When LuScPd in P-62m, no. 189 is calculated with DFT-r2SCAN, the formation energy per atom is -0.64 eV per atom. We ran DFT-r2SCAN on K15Ga7Al8O28(NH2)F3 in P1, no. 1 and found that its self-trapping energy E_ST of a hole is 1.23 eV and its self-trapped hole (STH) level above E_v is 2.55 eV. We ran DFT-r2SCAN on Li2SnGeS4 in Cm, no. 8 and found that its hydrogenic acceptor binding energy is 74.9 meV, its a_B* of a hydrogen-like acceptor is 5.6 Å, its ionisation energy of a hydrogen-like donor is 33.4 meV, its effective donor Bohr radius a_D is 11.6 Å and its static dielectric constant for point-charge screening is 18.7. We ran HSE06 with spin-orbit coupling on Ca6Bi2S3 in C2/m, no. 12 and found that its calculated bandgap energy is 0.00 eV. We ran DFT-r2SCAN on Zr2TaC3 in P-3m1 and found that its density is 8.96 g/cm3, its E_hull (compound itself excluded from the hull) is 7 meV atom⁻¹, its cohesive energy of the solid is 7.96 eV per atom and its density of states at the Fermi energy is 0.23 per eV per atom. We ran DFT-r2SCAN on the (011) surface of LaB2C in Pbam, no. 55 and found that its γ_surf is 1.54 J m-2. We ran r2SCAN+rVV10 on NaLi10Ca4NbSi4S20 in I-42m and found that its formation energy per atom is -1.48 eV per atom. When the (012) surface of Zn5Ga16Sn3As24 in P2, no. 3 is calculated with DFT-r2SCAN, the γ_surf is 0.80 J m-2. When Li3CuO2 in Ibam, no. 72 is calculated with DFT-r2SCAN, the formation energy per atom is -1.62 eV per atom. When TaMnCo2Sb2 in I-42d, no. 122 is calculated with DFT-r2SCAN, the formation energy per atom is -0.27 eV per atom. When Sr2Al8C7 in R-3m is calculated with DFT-r2SCAN, the atomic volume is 13.0 Å3/atom. We ran DFT-r2SCAN on RhCuBe2 in P4/mmm, no. 123 and found that its formation energy per atom is -0.43 eV per atom. When In3SbTe2 in P-3m1, no. 164 is calculated with DFT-r2SCAN, the elastic shear modulus is 26 GPa and the modulus of elasticity in tension is 66 GPa. When H-type La2Si2O7 is calculated with DFT-HSE06, the clamped-ion dielectric permittivity ε(∞) is 3.24, the lowest Γ-point optical vibrational wavenumber is 47 cm-1 and the highest phonon frequency at Γ with the non-analytical term correction is 1068 cm-1. We ran DFT-HSE06 on AlVO3 in R3c, no. 161 and found that its calculated smallest direct gap is 2.98 eV. When Li4Cd3Ga in P-4m2, no. 115 is calculated with r2SCAN+rVV10, the elastic shear modulus is 24 GPa and the modulus of elasticity in tension is 61 GPa. We ran DFT-r2SCAN on a neutral Zn monovacancy (VZn) in chalcopyrite-type ZnSnP2 and found that its vacancy-induced change in total magnetic moment is 0.00 μ_B. We ran DFT-r2SCAN on rutile CrO2 in P42/mnm and found that its density is 4.94 g/cm3, its E_hull (compound itself excluded from the hull) is -25 meV atom⁻¹, its cohesive energy of the solid is 5.24 eV per atom and its density of states at the Fermi energy is 0.14 per eV per atom. In experiments on it, the density is 4.89 g/cm³ (tetragonal, 298 K) and the cohesive energy is 5.16 eV per atom. We ran DFT-r2SCAN on ZnAl2O4 spinel in Fd-3m, no. 227 and found that its density is 4.62 g/cm3, its E_hull (compound itself excluded from the hull) is -66 meV atom⁻¹ and its cohesive energy of the solid is 5.75 eV per atom. When it is measured, the density is 4.607 g/cm³ (spinel, X-ray density from cell). We ran r2SCAN+U on La7Cu16ZrO32 in P1, no. 1 and found that its elastic shear modulus is 56 GPa and its modulus of elasticity in tension is 150 GPa. When the (10-1) surface of Ag2Te2Se in R-3m is calculated with r2SCAN+rVV10, the γ_surf is 0.41 J m-2. We ran r2SCAN+rVV10 on Rb2Ni9In7 in P-3m1, no. 164 and found that its density is 7.17 g/cm3, its E_hull (compound itself excluded from the hull) is 46 meV atom⁻¹, its cohesive energy of the solid is 3.70 eV per atom and its density of states at the Fermi energy is 0.53 per eV per atom. When Nb4W5 in Im-3m, no. 229 is calculated with DFT-r2SCAN, the total magnetic moment per atom is 0.00 μB/atom. When BiCoO3 in P21/m, no. 11 is calculated with r2SCAN+U, the total magnetic moment per atom is 0.00 μB/atom.